First-principles data

| Formula | Symmetry | Method | Result |
|---|---|---|---|
| YSc2Au4In | R-3m | r²SCAN | interband ε2 (3 eV) 11; interband ε2 (5 eV) 7.3 |
| Ca3Si2P4 | P21/c | r²SCAN | mean Bader basin volume (Ca) 14.0 Å³; mean Bader basin volume (Si) 11.1 Å³; mean Bader basin volume (P) 33.1 Å³ |
| Ba<sub>2</sub>SeS | I4<sub>1</sub>/amd, No. 141 | r2SCAN+rVV10 | electrons per atom (filled shells, Ba 5p) 6.0; band centre from the valence band top (filled shells, Ba 5p) -11.75 eV; electrons per atom (filled shells, Se 4p) 5.5; band centre from the valence band top (filled shells, Se 4p) -0.77 eV; electrons per atom (filled shells, S 3p) 5.5; band centre from the valence band top (filled shells, S 3p) -0.86 eV |
| InBiLi<sub>4</sub>O<sub>6</sub> | C2, No. 5 | r2SCAN shifted to the HSE06 gap | refractive index at 589 nm (at 34° from c) 1.99; refractive index at 589 nm (along b) 2.01; refractive index at 589 nm (at 14° from a) 2.01 |
| MoBaF<sub>6</sub> | R-3, No. 148 | r2SCAN+U shifted to the HSE06 gap | refractive index at long wavelengths 1.54; electronic permittivity 2.37; refractive index at 589 nm 1.56; birefringence at long wavelengths 0.019; birefringence at 589 nm 0.023; onset of direct absorption at 1 per μm 5.48 eV |
| In<sub>2</sub>Cu<sub>2</sub>Ca | C2/m, No. 12 | r²SCAN | nearest neighbours (Cu–Cu) 2.50 Å; nearest neighbours (Cu–In) 2.64 Å; nearest neighbours (Ca–Cu) 3.01 Å |
| FeLi<sub>2</sub>GeO<sub>4</sub> | Pmn2<sub>1</sub>, No. 31 | r2SCAN+U | mean Bader basin volume (Li) 3.0 Å³; mean Bader basin volume (Fe) 11.7 Å³; mean Bader basin volume (Ge) 7.8 Å³; mean Bader basin volume (O) 15.4 Å³ |
| trigonal NaTlBaCl₆ | P312 | r2SCAN+rVV10 | mean Bader basin volume (Na) 8.8 Å³; mean Bader basin volume (Tl) 17.6 Å³; mean Bader basin volume (Ba) 28.4 Å³; mean Bader basin volume (Cl) 34.9 Å³ |